First-principles data

GGA-PBEsol gives orthorhombic CrPSiO (space group Pmc21) (remark: not the ground state) a density of states N(E) averaged over approximately E_F ± 0.2 eV of 0.452 states/eV per atom, a spin polarisation in the vicinity of the Fermi level of -23.01 % and a largest on-site spin moment of 3.720 μB. GGA-PBEsol predicts that tetragonal AuZn5 (space group P4/mmm) has an atomic volume of 14.6 Å3/atom. r²SCAN gives hexagonal PuI3 (space group P63/m) a net magnetic moment μ of 1.25 μ_B/atom. TASK predicts that monoclinic RbLiH2Br2Cl2 (space group C2) (-1.2% uniaxial strain along [010]) has a theoretical min. direct gap of 7.383 eV. LDA (VWN) predicts that rhombohedral Nb2Fe3Ni (space group R-3m) (spins parallel) has a net magnetic moment μ of 0.42 μ_B/atom. LDA gives MnAu2In (space group Pmmm) a net magnetic moment μ of 0.00 μ_B/atom. B3LYP predicts that monoclinic Sr3MoO6 (space group C2/m) has a theoretical E_g of 4.03 eV. MACE-MPA-0 (machine-learned potential) predicts that tetragonal Zn4O3Se (space group I-42m) (on the lattice of Zn4O3S) has a K_0 of 128 GPa. r²SCAN gives tetragonal Ba2Ag4CuGe3 (space group P-4m2) (+1% biaxial strain in the (001) plane) an a of 4.669 Å, a c-axis lattice parameter of 10.50 Å, a density of 7.164 g/cm³, a mean NN distance of 2.825 Å, a shortest Ge–X distance (X in the first shell) of 2.634 Å and a d_max from Ge to its first coordination shell of 2.699 Å. PET-OMat-S+D3(BJ) (machine-learned potential) predicts that monoclinic Hf3PtS2Se6 (space group P2/m) (+0.5% uniaxial strain along [010]) has a strain energy of 0.210 meV atom⁻¹ and a uniaxial stress (tension positive) of 0.604 GPa. BEEF-vdW predicts that monoclinic ordered Hf2.5Zr0.5S (space group C2) has a density of states N(E) averaged over approximately E_F ± 0.2 eV of 0.666 states/eV per atom. HISS predicts that orthorhombic CoPt3Ni2Si3 (space group Imm2) (+1.5% uniaxial strain along [001]) has an atomic volume of 13.1 Å3/atom.